Computed values

delafossite cuprous ferrite (R-3m, rhombohedral)
functional: r2SCAN+U with independent particles and r2SCAN+U's gap
ε_∞ (IPA): 6.75
α(589 nm): 9.93 per μm

chalcopyrite cadmium tin phosphide (I-42d, tetragonal)
functional: r2SCAN+rVV10
shear modulus μ: 31 GPa
E: 81 GPa